Simulation summary

1. Sm$_3$Ni$_6$Sb$_5$ (P6$_3$/m, No. 176): r2SCAN+rVV10 volumetric mass density 8.54 g/cm3, signed distance to the hull of all other phases (positive above) 52 meV/atom, DOS at E$_F$ 0.56 per eV per atom
2. V$_2$CH (I4$_1$/amd, No. 141): r²SCAN volumetric mass density 5.63 g/cm3, DOS at E$_F$ 0.565 per eV per atom